| formula | space group | case | functional | remark | result |
|---|---|---|---|---|---|
| orthorhombic AgC2V5 | Immm, No. 71 | - | PET-MAD-S 1.6 (machine-learned potential) | - | B0 211 GPa |
| tetragonal B2In3N4P | I-4m2, No. 119 | - | rMS-RPBEl | - | V/N 12.9 Å^3/atom |
| monoclinic AlCuTe2 | Pm, No. 6 | - | rev-vdW-DF2 | - | B0 24 GPa |
| rhombohedral Ba6Ni5O15 | R32, No. 155 | - | PBEsol+DMFT | - | computed bandgap 0.87 eV |
| orthorhombic AgCoCuSn | Pmmm, No. 47 | - | r2SCAN+rVV10 | - | computed bandgap 0.00 eV |
| trigonal BaMoO6W | P-31m, No. 162 | - | r²SCAN | - | electronic density of states near the Fermi level (within about 0.4 eV) 0.464 states/eV per atom; maximum site-projected spin moment 1.148 Bohr magnetons; E − E(P312 ordering) 57.32 meV/atom |
| tetragonal CaSrTe4 | P4/nbm, No. 125 | -0.8% axial strain in the [110] direction | r²SCAN | - | V/N 33.2 Å^3/atom |
| monoclinic As2O2S3Sr2 | C2/m, No. 12 | - | r²SCAN | doubtful | electron effective mass 0.40 m_0 |
| BaNbS3 | Pm-3m | - | PET-MAD-S 1.6 (machine-learned potential) | - | V/N 23.3 Å^3/atom |
| trigonal AsB3Sb2 | P3m1, No. 156 | - | TASK | - | directional harmonic mean hole mass ⟨1/mh*⟩⁻¹ 0.177 m_0 |
| trigonal As3B2Ga2Sb | P3m1, No. 156 | - | GGA-PBEsol | - | electronic density of states near the Fermi level (within about 0.2 eV) 0.193 states/eV per atom; isotropic shear modulus μ (Hill approximation) 36.86 GPa; Hill-averaged Young's modulus 95.94 GPa; C11 115.8 GPa; C12 55.10 GPa; C13 52.14 GPa |
| orthorhombic Bi9Cd4Sr9 | Pbam, No. 55 | - | GGA-PBEsol | - | V/N 33.7 Å^3/atom |
| monoclinic Fe2Ni3Pd2 | C2/m, No. 12 | - | r²SCAN | - | electronic density of states near the Fermi level (within about 0.2 eV) 0.818 states/eV per atom; spin polarization ratio near the Fermi energy -69.27 %; maximum site-projected spin moment 3.118 Bohr magnetons |
| rhombohedral CsCuF6 | R-3, No. 148 | biaxially strained by +1.5% in the (10-10) plane | AM05 | - | electron effective mass 3.83 m_0 |
| orthorhombic AuSn2Sr | Cmcm, No. 63 | - | SevenNet-0 (machine-learned potential) | - | V/N 28.6 Å^3/atom |
| rhombohedral Ru3Te2 | R32, No. 155 | - | HSEsol | - | electronic density of states near the Fermi level (within about 0.2 eV) 0.606 states/eV per atom |
| tetragonal GeSi6Sn | I-4, No. 82 | - | GGA-PBEsol | doubtful | electron effective mass 0.26 m_0 |
| triclinic C5H5N3O | P-1, No. 2 | at 6 GPa | HSE06+D3(BJ) | - | computed bandgap 3.21 eV |
| MoOs3 | Pmmn | +1.5% biaxial strain in the (100) plane, other dimensions held | r²SCAN | - | average nearest-neighbour interatomic distance 2.710 Å; smallest first-neighbour distance of molybdenum 2.713 Å; longest Mo–X distance (X = first-shell neighbor) 2.817 Å |
| KTlI2 | R-3m | at 4 GPa | HSE | - | computed bandgap 3.56 eV |
| Cs2ThI6 | Fm-3m | - | r²SCAN | without LO-TO splitting | top zone-centre optical mode 148 cm-1 |
| K2N2Cl | C2/m | +2.25% uniaxial strain along [100] | r²SCAN | - | V/N 23.6 Å^3/atom |
| trigonal HgPbSe2 | P3m1, No. 156 | - | HSE | doubtful: it includes the strain energy of another functional's geometry | E_form -0.42 eV/atom |
| vacancy-ordered double perovskite Br6Rb2Se | - | uniaxially strained by +2.4% along [111], zero transverse strain | DD-r2SCANH | - | computed lowest direct band-gap energy E_dir 3.696 eV |